compound	system	functional	remark	adsorption-induced change in the spin magnetic moment of the ferromagnetic slab [μB per molecule]
clean Ni(111)	ordered monolayer of the amine C4H11N (R-NH2 → RNH2*, R = butyl), surface density 4.81 molecules per nm², 1 in each cell	r²SCAN+rVV10 on rev-vdW-DF2 geometries	not checked against measurements; uncertain by about 0.2 μB	-0.3